DFT results

* Ga3 Ti1 W2 [Cmmm]: hybrid DFT (HSE06) enthalpy of formation -0.02 eV atom⁻¹
* S2 Se4 Ta1 Te2 W3 [P3m1], P3m1 ordered phase, 8% dissimilar pairs: r2SCAN+D3(BJ) enthalpy of formation -0.61 eV atom⁻¹